First-principles data

r2SCAN+rVV10 run on KAgReCl6 in P-31c finished: formation enthalpy = -1.18 eV/atom
r2SCAN run on Ti-V-W compound TiV2W in F-43m, #216 finished: formation enthalpy = 0.01 eV/atom
r2SCAN run on Ba-Pt-Cu-Sn compound Ba2Pt4CuSn3 in P-4m2, #115 finished: formation enthalpy = -0.73 eV/atom
r2SCAN+U run on francium radium uranium oxide (Fr2RaU2O7) in I4/mmm, #139 finished: formation enthalpy = -3.11 eV/atom
r2SCAN run on Ba-Sr-Ca compound Ba8SrCa2 in C2/m, #12 finished: formation enthalpy = -0.01 eV/atom
r2SCAN+rVV10 run on Fr2GaCl5 in I4mm finished: formation enthalpy = -1.90 eV/atom
r2SCAN run on lithium phosphide (Li3P11) in Cm, #8 finished: formation enthalpy = -0.33 eV/atom
r2SCAN run on calcium rhodium nitride (Ca4RhN) in C2/c, #15 finished: formation enthalpy = -0.52 eV/atom
r2SCAN+rVV10 run on NaUNpS4 in Imma finished: formation enthalpy = -1.80 eV/atom
r2SCAN run on Ba-Pt-Sn compound Ba3PtSn3 in C2/m, #12 finished: formation enthalpy = -0.82 eV/atom
r2SCAN run on Zr-V-Ga compound Zr2VGa2 in P4/mbm, #127 finished: formation enthalpy = -0.58 eV/atom
r2SCAN run on Ba-Mg-In compound BaMgIn in Imm2, #44 finished: formation enthalpy = -0.41 eV/atom